Calculated properties

Ba2Se3 (space group P-1) by PET-OMat-S (machine-learned potential) (remark: doubtful: it relaxed to a cell whose proportions differ from the given one's by over 8%) → volume 35 Å³ per atom
ordered Ba$_{0.25}$Sr$_{0.5}$Ca$_{0.25}$Se$_{0.25}$S$_{0.75}$ (space group Pm) by DFT-PBEsol → volume 28 Å³ per atom
CaMgInZn$_{2}$ (space group F222) by r2SCAN+rVV10 (remark: doubtful: it includes the strain energy of another functional's geometry) → energy of mixing from CaMg2Zn2 and CaIn2Zn2 in the I4/mmm structure -37.06 meV/atom
C$_{2}$F$_{4}$ (space group P2$_{1}$/c), at 4 gigapascals by HSE06+D3 → lattice constant a 4.243 Å, lattice constant c 5.959 Å, density 2.634 g/cm³, mean distance to the nearest neighbour 1.313 Å, shortest distance from F to its first shell of neighbours 1.314 Å, longest distance from F to its first shell of neighbours 1.315 Å
LaLuO3 (space group Pnma), +2% biaxial strain in the (001) plane by PET-MAD-S 1.6 (machine-learned potential) → volume 15 Å³ per atom
PtPd$_{2}$Au (space group P4/mmm) by PET-MAD-S 1.6 (machine-learned potential) → volume 16 Å³ per atom
NbNi3 (space group Pmmn), +1.6% biaxial strain in the (010) plane, other dimensions held by r2SCAN+SOC → density of states within about 0.2 eV of the Fermi level 0.639 states/eV per atom, energy relative to the unstrained cell 9.679 meV/atom, mean in-plane stress, positive in tension 7.922 GPa
CdZn3O4 (space group P-4m2) by DFT (r2SCAN) (remark: without LO-TO splitting) → highest zone-center phonon frequency 539 cm⁻¹
Be$_{3}$Hg$_{2}$ZnTe$_{6}$ (space group P3m1) by MS0 → volume 27 Å³ per atom
In$_{2}$TlAl$_{2}$Sb$_{5}$ (space group Imm2) by DFT (r2SCAN) → lattice constant a 4.549 Å, lattice constant b 22.73 Å, lattice constant c 6.407 Å, density 5.497 g/cm³, mean distance to the nearest neighbour 2.738 Å, shortest distance from Sb to its first shell of neighbours 2.670 Å
AlB$_{4}$N$_{3}$P$_{2}$ (space group R3m), -1% biaxial strain parallel to (0001) by GFN1-xTB (tight binding) → volume 9 Å³ per atom
LuSc$_{2}$InN$_{4}$ (space group Pmmm) by hybrid DFT (HSE06) → theoretical smallest direct gap 1.722 eV
LiAuS (space group Cmcm) by DFT (r2SCAN) (remark: doubtful: it relaxed to a cell whose proportions differ from the given one's by over 8%) → lowest optical phonon at the zone centre (negative if imaginary) 50.78 cm⁻¹
SrLaZnNbO$_{6}$ (space group P1) by DFT-PBEsol → bulk modulus 151 GPa
Au$_{2}$SnSb$_{2}$ (space group R-3m) by PET-OMat-S (machine-learned potential) → volume 25 Å³ per atom
Ta$_{3}$Co$_{3}$Rh$_{2}$ (space group Amm2) by DFT (r2SCAN) → density 13.87 g/cm³, mean distance to the nearest neighbour 2.560 Å, lattice constant a 3.899 Å, lattice constant b 7.960 Å, lattice constant c 7.139 Å, mean distance from Rh to its 12 nearest neighbours 2.705 Å